First-principles data

When a substitutional Br atom in the top layer of Ru(10-11) (Br relaxes off the site) is calculated with rev-vdW-DF2 (remark: this method missed its lab check on pure metals), the E_sub (Br from HBr(g) − ½H₂(g), Ru to Ru(s)) is -1.11 eV and the E_segr from a like site at 4.4 Å depth to this site (negative if exothermic) is -5.24 eV.
We ran HSE06-D3(BJ)//r2SCAN+rVV10 on the etch step F2(g) → F (on a further Si) + F (on the site's own Si and its neighbour Ge), with the surface's Si-Ge parted (the first reaction of F2 near the Si-Si back bond of (*Ge)(*GeF)(*Si)SiF) on fluorine-passivated Si₀.₅Ge₀.₅(100)-2×1 surface with a single F bonded to every dimer atom (at a site with one Si that starts bonded to F at 1.59, Si at 2.35, Ge at 2.39 and Ge at 2.47 Å, 1.22 nm² cell) (remark: its k-points omit Γ, so the gap may be too wide; one random arrangement of the alloy; the saddle may be that of another motion) and found that its calculated band gap of the thin slab at the transition state, including surface states is 1.82 eV.
We ran B2GP-PLYP-D3(BJ)//ωB97X-D3(BJ) on gaseous PGMEA (name: 1-methoxy-2-propyl acetate) (remark: not checked against measurements; the ion is at best metastable) and found that its adiabatic electron affinity for forming the anion as weakly bound fragments is -0.13 eV.
When the Ru(C₆H₆)* ⟶ Ru* + C₆H₆* dissociation on the Al-terminated (100) facet of RuAl is calculated with RPBE//rev-vdW-DF2 (remark: this method puts whole depositions too far uphill), the reaction energy at infinite separation of the adsorbed species is 1.22 eV.
When an In atom (bonded to 6 O; 2.73 Å from the defect) at interstitial H (charge -1; as H on metal; nearest metals Ga at 1.7 Å, In at 2.0 Å, In at 2.7 Å, Ga at 3.1 Å and Ga at 3.1 Å) in amorphous InGaZnO4 (cooled at 270 K/ps) is calculated with HSE06 on r2SCAN geometries (remark: such values missed their lab check, which had only other elements; a learned potential made the glass; usually not the lowest form at this charge), the ¹¹⁵In NQCC (C_Q) is 158 MHz.
We ran RPBE//rev-vdW-DF2 on the (111) surface of trimolybdenum silicide (Mo₃Si) in No. 223 (outer planes as cut: Mo3/Si/Mo3/Si at depths of 0.0/0.7/1.4/2.1 Å) (remark: not checked against measurements) and found that its work function is 3.81 eV.
When interstitial O in amorphous In-Ga-Zn oxide (In:Ga:Zn = 10:1:1) (at a site where it rests at charge 0 as a peroxide ion, with O bonded to In at 2.12 Å, Ga at 2.15 Å, and O bonded to In at 2.17 Å, In at 2.18 Å, Fermi level at the conduction band minimum, against ½O2) is calculated with HSE06 (relaxed in HSE06) (remark: a learned potential made the glass; not checked against measurements, and a related check on crystals missed; one site in one model; a lower form of another sort isn't counted), the defect formation energy, q = -1 is 0.44 eV.
We ran r2SCAN+rVV10 on the etch step *TiF + HF(g) → *TiF-F + H (on 1 O) (HF splitting its H-F bond; once the site has reacted with 1 HF) on adsorbate-free, TiO₂-terminated (001) slab of tetragonal SrTiO₃ (1.21 nm² cell) (remark: not checked against measurements; a surface atom is also pulled from its site) and found that its product energy with respect to the separated reactants is -0.80 eV.
When the reaction Si2H6(g) → SiH3* + SiH3* (dissociative adsorption) at two bonded surface atoms (bare Ge and bare Ge) on otherwise H-covered Ge(110) (1.36 nm² cell) is calculated with HSE06-D3(BJ)//r2SCAN+rVV10 with a ωB97M-V cluster correction (remark: not checked against measurements), the reactant adsorption energy (negative if bound) is -0.50 eV and the E_rxn (product vs. separated reactants) is -2.18 eV.
We ran LAK on r2SCAN geometries on In₂O₃ (Ia-3) doped with silicon to 9.5×10²⁰ cm⁻³ (3.12% of the indium sites) (periodic array of neutral dopants, site beside 6 O, at the undoped r2SCAN lattice, site symmetry -3, no spin-orbit coupling) (remark: not checked against measurements; another form is close in energy, and other methods may prefer it) and found that its εF − εc for rigid undoped-host bands at matched electron concentration is 1.172 eV and its DOS at the Fermi level in the rigid-band approximation (undoped host, same electron density) is 1.6e+21 per eV per cm³.
When the Wulff shape of antipolar orthorhombic (Pbca) HfO2 (long axis a, with water at a chemical potential of -1.0 eV from a free molecule's energy at 0 K, built from the faces (001), (010), (011), (100), (201), (210), (211)) is calculated with r2SCAN+rVV10 (remark: not checked against measurements), the area share of the (211) faces is 63 %, the area share of the (100) faces is 14 %, the area share of the (001) faces is 8 %, the area share of the (010) faces is 12 %, the area share of the (011) faces is 4 % and the area share of the (201) faces is 0.0 %.
We ran r2SCAN with half a core hole on an O atom (neighbours Ga at 1.85 Å (which has 4 O), In at 2.06 Å (4 O), In at 2.14 Å (5 O); 2.52 Å from the defect) at an O vacancy (charge 0; the missing O was bonded to 4 In; nearest metals In at 1.8 Å, In at 2.2 Å, In at 2.3 Å, In at 2.5 Å and In at 3.7 Å) in amorphous indium gallium zinc oxide with an atomic ratio of In:Ga:Zn = 5:1:3 (1 eV broadening, energy scale calibrated to ZnO's measured peak) (remark: not checked against measurements; a learned potential made the glass) and found that its O K-edge absorption cross section at the 1st of 4 peaks is 0.88 Mb, its cross section at the 2nd of 4 maxima in the O K-edge NEXAFS is 0.76 Mb, its absolute height of the 3rd of 4 oxygen K-edge absorption peaks is 0.79 Mb and its σ_abs at the 4th of 4 O K-edge maxima is 0.66 Mb.
We ran HSE06 on r2SCAN+rVV10 geometries on polar orthorhombic (Pca21) ZrO₂ with Ce on 6.25% of the cation sites ((111) film at +1% biaxial strain, one quasi-random Zr30Ce2O64 cell) (remark: not checked against measurements) and found that its calculated electronic band gap (counting any defect levels) is 3.93 eV.
When a H–O defect pair (Hᵢ–Oᵢ) in α-aluminium oxide in No. 167 (charge -1, C1 symmetry) is calculated with PBEsol at r2SCAN's lattice, the bond length r(H–O) at the defect centre (80-site cell, one-point Brillouin-zone sampling) is 1.026 Å, the H···O distance from the defect's H to the nearest acceptor it faces (80-site supercell, single k-point) is 1.331 Å and the O–Al separation averaged over 3 neighbours of the defect's oxygen atom (80-site supercell, single-k-point sampling) is 1.872 Å.
We ran harmonic transition-state theory on optB88-vdW//rev-vdW-DF2 on the reaction Rh(CH2CHCHCH2)(Cp)* → Rh(cyclo[CCHCHCHCH])(CH2CHCHCH2)* + H* on Rh(111) (remark: the same calculation in rev-vdW-DF2 missed its lab check on barriers) and found that its log10(kf/s⁻¹) at 200 °C is 7.6, its log10(kf/s⁻¹) at 300 °C is 8.4, its log10(kf/s⁻¹) at 400 °C is 9.1, its lg(k_rev/s⁻¹) at 300 °C, site-normalised, unit coverages is 1.4 and its common logarithm of the reaction probability per molecule striking the surface from the gas at 300 °C is 0.0.
When gaseous TiClBr2 (name: dibromochlorotitanium) is calculated with ωB97M-V without VV10//ωB97X-D3(BJ) (remark: not checked against measurements), the rotationally averaged electronic polarisability in the static limit is 13.8 Å^3.
We ran transition-state theory on optB88-vdW//r2SCAN+rVV10 on the reaction O-H* + Ru(tmm)(CO)3 → O-Ru(CO)3(tmm·H)* (Ru(tmm)(CO)3 = tricarbonyl(trimethylenemethane)ruthenium) at a full inhibitor layer of aniline (bound by aniline → C6H6N* + H*; 1.4 per nm²), less one molecule per cell, on dried amorphous SiO₂ with 1.4 × 10¹⁴ free OH/cm² and strained, exposed surface Si (1.45 nm² cell, gas at 10 Pa) (remark: not checked against measurements; one patch of a glass that a learned potential made; the product can fall back, so it assumes a further step that takes 1 s; the slab has a lower form; with estimated vibrations) and found that its log₁₀ of the net reaction rate per surface site (s⁻¹) at 150 °C, side reactions ignored is -4.0, its log₁₀ of the net reaction rate per surface site (s⁻¹) at 250 °C, side reactions ignored is -4.2 and its log₁₀ of the net reaction rate per surface site (s⁻¹) at 350 °C, side reactions ignored is -5.7.
We ran ωB97M-V/C-PCM//B3LYP-D4 on H₃PO₄-assisted hydrolysis of the Si–N bond in the silicon nitride cluster model Si(NHSiH₃)₂(OH)-NHSiH₃ in aqueous solution (3 further explicit waters, etchant at 1 mol/L, associative path) (remark: this method missed its lab check) and found that its complexation free energy at 25 °C (reactant complex minus separated reactants) is 40.8 kJ/mol, its ΔG‡(TS1) vs. separated reactants (Si–O formation, 25 °C) is 48.4 kJ/mol, its ΔG for forming the first intermediate, an adduct, from the separate reactants at 25 °C is 32.6 kJ/mol, its Gibbs energy ΔG of transition state 2 (transfer of hydrogen) relative to the infinitely separated reactants at 25 °C is 43.9 kJ/mol, its ΔG(IM2) relative to isolated reactants (adduct, T = 25 °C) is 18.2 kJ/mol and its Gibbs free energy of TS3 (Si-O bond formation) relative to the separated reactants at 25 °C is 65.9 kJ/mol.
When a Ga atom (neighbours O at 1.81, 1.83 and 1.92 Å; H at 1.58 Å; nearest metal Zn at 2.78 Å; 1.58 Å from the defect) at an O vacancy holding two H (charge +2; as one H on metal and a hydroxyl; the missing O was bonded to 1 In, 2 Ga and 1 Zn; nearest metals Ga at 1.7 Å, Ga at 2.2 Å, In at 2.4 Å, Zn at 2.5 Å and Zn at 3.6 Å) in amorphous indium gallium zinc oxide with an atomic ratio of In:Ga:Zn = 1:2:1 is calculated with r2SCAN ΔSCF (remark: not checked against measurements; a learned potential made the glass; without the cell's charged background, about 0.2 eV higher per unit of positive charge), the Ga 2p BE shift vs. mean Ga BE of the defect-free film is -0.20 eV.
We ran PBEsol on r2SCAN+rVV10 geometries on a CoAl(001)/BaTiO₃(001)/CoAl(001) capacitor (P4mm film, Co-terminated electrodes) under short-circuit boundary conditions (16 cation planes thick, ending in TiO2 below and BaO above, CsCl-type CoAl strained to fit the film, abrupt single-domain model) (remark: not checked against measurements) and found that its net energy change on reversing the polarization from down to up is 0.05 J m⁻².
When one copper atom on an unsupported, defect-free monolayer of 1H-MoTe₂ is calculated with HSE06+rVV10 on r2SCAN+rVV10 geometries (remark: not checked against measurements; a trap on the path costs more to leave), the penetration barrier through the sheet from the landing site is 0.51 eV.
When aqueous-phase [Mn(OH)(H₂O)₅]+ (octahedral, sextet) is calculated with ωB97M-V/SMD//B3LYP-D4 with no outer waters, the Wiberg bond index (WBI) between Mn and the hydroxo ligand is 0.33, the minimum Mn–water Wiberg bond order is 0.12 and the highest WBI among the Mn–H2O bonds is 0.13.
When one He atom on free-standing graphene with a six-atom hole (one ring) (at the transition state for passing through) is calculated with HSE06-D3(BJ) on r2SCAN+rVV10 geometries, the size of the largest atomic moment that opposes the main one (in its PAW sphere) is 0.59 μB and the size of the largest atomic moment (in its PAW sphere) is 0.59 μB.
We ran RPBE on Ir self-diffusion along the Σ7 (321)[-111] symmetric tilt grain boundary in fcc Ir (remark: the same calculation in r2SCAN missed its lab check) and found that its Ir vacancy formation energy is 1.33 eV and its Ir self-interstitial atom formation energy is 2.20 eV.
We ran ωB97M-V//ωB97X-D3(BJ) on the gas-phase dissociation IrMe(CO)4⁺ → IrMe(CO)3 + CO⁺ (remark: not checked against measurements) and found that its D(0 K) is 7.21 eV.
When SnCl4 adsorbed on Si(100)-(2×1), with one Cl on each dimer atom (coverage 0.85 per nm², intact) is calculated with ωB97M-V//r2SCAN+rVV10 (remark: not checked against measurements), the E_ads (negative for stable adsorption) is -0.37 eV.
We ran r2SCAN-D4//ωB97X-D3(BJ) on gas-phase silyl group transfer between ZnCl₂ and SiH₄ producing Zn(SiH₃)Cl and HCl (remark: not checked against measurements) and found that its enthalpy barrier at 298 K with respect to the free reactants on the singlet potential energy surface is 125.8 kJ/mol.
When parkerite-type Ni₃Bi₂Se₂ (r2SCAN structure, axes c < b < a) is calculated with PBEsol + Boltzmann transport with a constant mean free path (remark: not checked against measurements), the orbital magnetoresistance with the field perpendicular to the current (three-axis average, field × mean free path = 100 T nm) is 1.6 %, the orbital magnetoresistance with the field perpendicular to the current (three-axis average, field × mean free path = 1000 T nm) is 45 %, the longitudinal orbital magnetoresistance Δρ/ρ at Bℓ = 100 T nm, averaged over three axes is 0.91 % and the longitudinal orbital magnetoresistance Δρ/ρ at Bℓ = 1000 T nm, averaged over three axes is 20 %.
We ran PBEsol on a single Cu adatom on the Cu_0.75Pb_0.25 surface alloy on Cu(100) (alloyed in the top layer only) (remark: not checked against measurements; the adatom is metastable, as it's lower once it enters or rearranges the surface; the added element's arrangement is assumed) and found that its minimum activation energy for surface diffusion by hopping is 0.459 eV and its activation energy for adatom exchange with a surface atom is 0.322 eV.
When the gas-phase dissociative ionization e⁻ + Sn(iPr)(NMe2)2 → Sn(NMe2)2⁺ + iPr + 2 e⁻ is calculated with B2GP-PLYP-D3(BJ)//ωB97X-D3(BJ) (remark: not checked against measurements), the Eth (thermochemical, 0 K) is 7.65 eV.
We ran PBE0-D3(BJ)/SMD//B3LYP-D4 on H₃PO₄ attack on a Si(NH₂)₃-NHSi(CH₃)₃ cluster representing SiCN with Si–N bond rupture in aqueous medium (3 further explicit waters, etchant at 1 mol/L, associative path) (remark: this method missed its lab check) and found that its complexation free energy at 25 °C (reactant complex minus separated reactants) is -34.0 kJ/mol, its ΔG‡(TS1) vs. separated reactants (Si–O formation, 25 °C) is -6.4 kJ/mol, its ΔG for forming the first intermediate, an adduct, from the separate reactants at 25 °C is -19.1 kJ/mol, its ΔG(IM2) relative to isolated reactants (adduct, T = 25 °C) is -53.8 kJ/mol, its Int3 adduct free energy vs. free reactants (25 °C) is -69.4 kJ/mol and its Gibbs free energy of the fourth transition state (H transfer) relative to the separated reactants at 25 °C is -61.0 kJ/mol.
We ran B2GP-PLYP-D3(BJ)//ωB97X-D3(BJ) on the gas-phase dissociative electron attachment e⁻ + Ru(CO)(PMe3) → Ru(CO)⁻ + PMe3 (remark: not checked against measurements; a ground state's spin is unsure; spin-contaminated) and found that its Eth (thermochemical, 0 K) is 1.19 eV.